{"compound": "clean (110) facet of Mo", "system": "reaction MoCp2H2 → C10H11Mo* + H* (by C-H scission; MoCp2H2 = bis(cyclopentadienyl)dihydridomolybdenum) at a full inhibitor layer of (dimethylamino)trimethylsilane (bound by SiMe3(NMe2) → SiC5H14N* + ½ H2; 2.0 per nm²), 1.54 nm² cell", "method": "r2SCAN+rVV10", "remark": "the inhibitors move aside, over an unknown barrier", "Bader charge of the reacting C atom at the transition state [e]": -0.44, "Bader charge of the reacting H atom at the transition state [e]": -0.21}
{"compound": "N on O's site in amorphous In-Zn oxide (In:Zn = 1:2)", "system": "at an O site originally bonded to Zn at 1.88 Å, Zn at 1.92 Å, Zn at 1.94 Å, Zn at 2.12 Å", "method": "DFT-r2SCAN", "remark": "a learned potential made the glass; not checked against measurements, and a related check on crystals missed; a single hole may be bound too weakly; one site in one model", "trap depth E_c − E_t (0/+1) [eV]": 0.51, "trap level E_t − E_v (0/+1) [eV]": 0.40}
{"compound": "dissociative ionization of gaseous ReO(NH₂) into Re(NH₂) + O⁺ + 2 e⁻ by electron impact", "method": "r2SCAN-D4//ωB97X-D3(BJ)", "remark": "not checked against measurements", "minimum energy thermochemically required for the reaction at 0 K [eV]": 20.92}
{"compound": "m-HfO₂", "system": "substitutional Pb on the Hf site (Pb_Hf), net spin 0 μB at charge 0 and 1 μB at charge -1", "method": "HISS", "remark": "one charge is never the lowest (negative U)", "offset ΔQ of the potential energy curve minima for charge states 0 and -1 [amu^½ Å]": 1.83, "largest shift in atomic position between the relaxed 0 and -1 charge states [Å]": 0.16}
{"compound": "gaseous InCl2(AsH3)", "system": "name: (arsine)dichloroindium", "method": "r2SCAN-D4//ωB97X-D3(BJ)", "remark": "not checked against measurements", "ionization energy without geometry relaxation [eV]": 8.14, "adiabatic ionization energy [eV]": 7.13, "VEA [eV]": 2.11, "EA (adiabatic) [eV]": 3.00, "VDE (anion) [eV]": 3.57}
{"compound": "Ir", "space_group": "No. 225", "system": "freestanding (110) thin film (t = 2.32 nm), 17 atomic layers, 300 K, current along [001]", "method": "PBEsol + non-self-consistent spin-orbit coupling on rescaled r2SCAN geometries", "remark": "not checked against measurements", "ballistic conductance per unit width [G₀/nm]": 31.3, "G_ballistic/A [×10¹⁵ S/m²]": 1.05, "ballistic conductance per area normalized to the bulk value": 0.541, "conductivity relative to bulk at the same constant relaxation time": 0.281}
{"compound": "the gas-phase reaction Al(CH3O)(CH3)2 → AlH(CH3)2 + HCHO", "method": "PBE0-D3(BJ)", "remark": "the same calculation in ωB97M-V missed its lab check", "Δ_rH(298 K) [kJ mol⁻¹]": 231.9, "reaction entropy at 298 K and 1 bar [J/(mol K)]": 145}
{"compound": "wurtzite Al₀.₇₅Sc₀.₂₅N doped with 16.7% La on the cation sites", "system": "(0001) film at +2% biaxial strain, one quasi-random Al28Sc12La8N48 cell", "method": "r2SCAN+rVV10", "effective coordination number of Al": 3.9, "mean Al bond length [Å]": 1.934, "effective coordination number of La": 4.1, "mean La bond length [Å]": 2.362, "effective coordination number of Sc": 4.0, "mean Sc bond length [Å]": 2.122}
{"compound": "solid In(dmap)2Cl", "system": "molecular crystal, space group P-1, 2 formula units per primitive cell, hypothetical packing copied from the Ga analogue", "method": "rev-vdW-DF2", "calculated density [g/cm^3]": 1.580}
{"compound": "Li substituting for Al at the 180° domain wall on (101̄0) in wurtzite AlN", "system": "the zigzag inversion boundary IDB*, charge -2, one defect per 93 Å² of wall", "method": "r2SCAN on r2SCAN+rVV10 geometries", "remark": "not checked against measurements; uncorrected for its images' field, which can attract the wall", "energy of attraction between the defect and the domain wall (negative if they repel) [eV]": 0.250, "defect energy offset between the two domains, magnitude [eV]": 0.000}
{"compound": "oxygen vacancy near the a-HfO₂/a-InGa₃Zn₂O₈ interface", "system": "1.4 Å into the amorphous InGa3Zn2O8 from interface 1", "method": "DFT-HSE06", "remark": "one site in one model; a metastable level; the glass itself may hold the carrier; includes a wider rearrangement of the stack; this method missed its lab check", "ε(+1/0) − E_VBM, a-InGa₃Zn₂O₈ [eV]": 2.10}
{"compound": "gas-phase DI channel e⁻ + MoF₄Cl → 2e⁻ + MoF₄⁺ + Cl", "method": "PBE0-D3(BJ)//ωB97X-D3(BJ)", "remark": "not checked against measurements", "minimum energy thermochemically required for the reaction at 0 K [eV]": 12.13}